First-principles data

HSE06 with spin-orbit coupling where it matters, at 300 K predicts that Ca4As2O in I-42d (carriers: holes) has a hole density-of-states effective mass (HSE06) of 2.05 m_0.
HSE06 with spin-orbit coupling where it matters, at 300 K gives chalcopyrite MgSiAs2 in I-42d a hole density-of-states effective mass (HSE06) of 0.35 m_0.
HSE06 with spin-orbit coupling where it matters, at 300 K gives SrS3 in P-42_1m a hole density-of-states effective mass (HSE06) of 4.35 m_0.
HSE06 with spin-orbit coupling where it matters, at 300 K predicts that Zn2SiO4-II has a hole density-of-states effective mass (HSE06) of 14.98 m_0.
HSE06 with spin-orbit coupling where it matters, at 300 K predicts that TlInS2 in R-3m has a hole density-of-states effective mass (HSE06) of 0.94 m_0.
HSE06 with spin-orbit coupling where it matters, at 300 K predicts that BaZnOS in Cmcm has a hole density-of-states effective mass (HSE06) of 1.02 m_0.
HSE06 with spin-orbit coupling where it matters, at 300 K predicts that CdGaON in Pca21 has a hole density-of-states effective mass (HSE06) of 1.89 m_0.
HSE06 with spin-orbit coupling where it matters, at 300 K predicts that Zn2NCl in Pna2_1 has a hole density-of-states effective mass (HSE06) of 3.29 m_0.